When H in an interstitial position in monoclinic HZO (Pc) (polar orthorhombic phase, Hf and Zr in alternate (001) planes, charge 0, spin 1/2, about C1 symmetry, nucleus: O with 2 Hf at 2.12 to 2.27 Å and 2 Zr at 2.14 to 2.22 Å, 2.22 Å from the atom with the most spin) is calculated with r²SCAN on HSE06 geometries (remark: this charge is never the stable one), the net unpaired spin inside the atomic Voronoi polyhedron is 0.054 electrons.

We ran r²SCAN-D4//ωB97X-D3(BJ) on the gas-phase dissociative electron attachment e⁻ + NFBr → NF + Br⁻ (remark: not checked against measurements) and found that its thermochemical threshold E$_{th}$(0 K) is -1.71 eV.